Calculated properties

hydroxylated anatase TiO2(001), with 4.7 terminal OH per nm², Ti atom (in C6H16N2Ti; bonded to 2 N, and to 2 O of the surface) of the adsorbed product of the step O-H* + O-Ti(NEtMe)3* → (O)2Ti(NEtMe)2* + HNEtMe (earlier: Ti(NEtMe)4 binds at O-H and loses NEtMe as HNEtMe), coverage 0.78 per nm² / r²SCAN on r²SCAN+rVV10 geometries (remark: the real surface's full reconstruction is left out; the product may have lower forms) / ground-state q_Bader(Ti) 2.09 e / final-state partial charge on Ti from Bader analysis, including the charge of the core hole 1.85 e / Bader electrons gained by the adsorbate upon core-hole creation (overestimates the charge transfer) 0.43